Compound; Space group; Functional; Remark; Result
Li4OI2; I4/mmm, no. 139; MS-PBEl; doubtful: it relaxed to a cell whose proportions differ from the given one's by over 8%; orientationally averaged effective hole mass (harmonic average) 1.691 m₀
MgPb3S2Se2; R3m, no. 160; LDA; doubtful: the gap is so narrow that the bands may be inverted; orientationally averaged effective hole mass (harmonic average) 0.161 m₀
Li4RaSb2; R-3m; LDA+SOC; doubtful: the gap is so narrow that the bands may be inverted; orientationally averaged effective hole mass (harmonic average) 0.270 m₀
LaAgSe2; P2/m; TASK; -; orientationally averaged effective hole mass (harmonic average) 0.712 m₀
RbK2H3; Immm, no. 71; PBEsol; -; "orientationally averaged effective hole mass (harmonic average) 1.817 m₀; Voigt–Reuss–Hill shear modulus 5.54 GPa; aggregate Young's modulus Y (VRH) 14.36 GPa; Poisson's ratio (Voigt–Reuss–Hill average) 0.296; aggregate compressional wave velocity VP 3.182 km s⁻¹"
TaIrSi; F-43m, no. 216; rev-vdW-DF2; -; orientationally averaged effective hole mass (harmonic average) 0.686 m₀
PbZn4SSe4; I-4m2, no. 119; WC; doubtful; orientationally averaged effective hole mass (harmonic average) 0.865 m₀
Sc5Al3N8; P4mm, no. 99; r2SCAN; -; orientationally averaged effective hole mass (harmonic average) 0.387 m₀